Simulation summary

Crystal & System & Method & Remark & Result \\
\hline
amorphous-phase Ga$_2$O$_3$ & H atom (of a hydroxyl; nearest O at 0.977 and 1.73 Å; its O has Ga at 1.88 Å (which has 4 O), Ga at 2.08 Å (5 O)) at interstitial H (charge +1; as a hydroxyl; nearest metals Ga at 2.4 Å, Ga at 2.5 Å, Ga at 2.5 Å, Ga at 2.7 Å and Ga at 2.8 Å) & HSE06 on r2SCAN geometries & such values missed their lab check, which had only other elements; a learned potential made the glass & quadrupole coupling C_Q of ²H 0.247 MHz; field-gradient asymmetry η 0.07 \\
perovskite SrTiO3 with 1 Nb for Ti and 1 N for O in 8 formula units & lowest arrangement found, stress-free, space group P1 & GGA-PBEsol & not checked against measurements & lowest zone-center optical phonon (40-atom cell, no LO-TO splitting) 37 cm-1; highest zone-center optical phonon (40-atom cell, no LO-TO splitting) 918 cm-1 \\
a regular O atom near the interface of amorphous HfO2 on amorphous In2O3 & 1.0 Å into the amorphous HfO2 from interface 1, total charge +1, reaction: O-H → H on another O, sought towards the channel's middle & HISS & one path at one site in one model; the start is hardly a minimum; not checked against measurements & forward barrier 0.03 eV; reaction energy (final less initial state) -0.66 eV \\
clean Si(111)-2×2 with adatoms & band of the Si-H stretch of SiH bonded to three Si (one mode per cell) at the reacting site after the step GeH4(g) → GeH3* + H* (at an adatom and the nearest rest atom (bare Si and bare Si)), supercell cross-section 1.5 nm² & rev-vdW-DF2 & the product may have lower forms & mean length of the stretching bonds 1.508 Å \\
OH-terminated amorphous Al$_2$O$_3$ (7.2 OH nm⁻²) & surface Al atom (bonded to 5 O, and to O of the adsorbate; 1.8 Å below the adsorbate-free surface's top heavy atom) beside intact adsorbed Ti(OMe)4, adsorbate coverage of 0.90 per nm² & r2SCAN+rVV10 & one small patch, and a learned potential made the glass; the surface is metastable, as it has a lower form & shortest bond length Al-O 1.82 Å; longest bond length Al-O 2.16 Å; bond length Al-O (to the adsorbate) 1.88 Å \\
[Ce(NH$_3$)(H$_2$O)$_8$]³⁺(aq) & tricapped trigonal prismatic, doublet & B3LYP-D4/C-PCM with 12 explicit outer waters & - & mean bond length from Ce to ammonia 2.685 Å; mean bond length from Ce to water 2.621 Å; number of hydrogen bonds donated to the outer waters 16; number of hydrogen bonds accepted from the outer waters 4 \\
fcc-Rh(001)/Cl/fcc-Rh(001) with an interfacial Cl areal density of 6.9 nm⁻² & bottom-to-top order, close-packed directions parallel & RPBE & the same calculation in r2SCAN missed its lab check; an idealized interface; the parted faces rebuild & work of separation (at the weakest cut) 0.68 J/m² \\
SiCl$_2$CH$_3$* → CH$_3$* + SiCl$_2$* on the Si-terminated C49-TiSi$_2$(021) surface (a < c < b) & - & RPBE//rev-vdW-DF2 & - & activation barrier from the adsorbed reactant 1.32 eV \\